DFT results

According to BLYP, rhombohedral In1 P1 S1 Zn1 (R3m) has a directionally averaged hole effective mass (harmonic mean) of 0.153 m_e.
According to DFT (PBE), trigonal Br3 Ca2 Cl3 Cs2 (P-3m1) (superlattice with 2/2 periodicity) has a directionally averaged hole effective mass (harmonic mean) of 1.386 m_e.